Simulation summary

compound & space group & system & functional & calculated band gap [eV] & experiment \\
\hline
zinc blende indium(III) phosphide & F-43m, No. 216 & (110) facet, 8.3 Å thick & vdW-DF2 & 1.3 & bulk InP (zincblende, F-43m): band gap 1.34 eV (300 K, direct) \\
B33 ZrNi & Cmcm & (001) surface, 4.0 Å film & DFT-PBE & 0.0 & bulk ZrNi (CrB type, Cmcm): band gap 0 eV (a metal, no gap) \\
ilmenite magnesium metatitanate & - & - & DFT-HSE06 & 5.2 & band gap 3.7 eV (298 K) \\
lithium selenogallate & - & thin film exposing the (11-20) face, with a thickness of about 8 Å, orientation given in the ordered crystal's own axes & r2SCAN+D4 & 1.7 & - \\